Computed values

Formula & Symmetry & Case & Functional & Ionization energy [eV] \\
\hline
triclinic WO3 & P-1 & (010) surface, ending in 2 O over W2O3, from the bulk band edges & HSE06 & 8.88 \\